Within HSE06, Al on Ge's site next to S on Ge's site in diamond-cubic Ge [Fd-3m] (at the measured lattice, charge 0, spin 1/2, about C3v symmetry, nucleus: Ge with 4 Ge at 2.45 Å, 7.92 Å from the atom with the most spin, mean of 6 alike) (remark: the cell is far too small for this state; sensitive to the k-mesh; the isotropic part lacks core polarization) is found to have an isotropic ⁷³Ge hyperfine coupling a of -11.2 MHz and an axial ⁷³Ge hyperfine coupling b (A∥ = a + 2b) of -0.23 MHz.